First-principles data

Mg2RhGa3 [C2/c] | r2SCAN | Rh 4d projected DOS at the Fermi level (states/eV per Rh atom): 0.21 | Ga 4s projected DOS at the Fermi level (states/eV per Ga atom): 0.048 | Ga 4p projected DOS at the Fermi level (states/eV per Ga atom): 0.25
orthorhombic SrYPt2 [No. 31] | r2SCAN | Sr 4d projected DOS at the Fermi level (states/eV per Sr atom): 0.34 | Y 4d projected DOS at the Fermi level (states/eV per Y atom): 0.46 | Pt 5d projected DOS at the Fermi level (states/eV per Pt atom): 0.094
tetragonal TiRh2Zn [No. 123] | r2SCAN | Ti 3d projected DOS at the Fermi level (states/eV per Ti atom): 0.28 | Rh 4d projected DOS at the Fermi level (states/eV per Rh atom): 0.28 | Zn 3d projected DOS at the Fermi level (states/eV per Zn atom): 0.002
orthorhombic Y3RhPt2In2Sn [No. 38] | r2SCAN | Sn 5p projected DOS at the Fermi level (states/eV per Sn atom): 0.46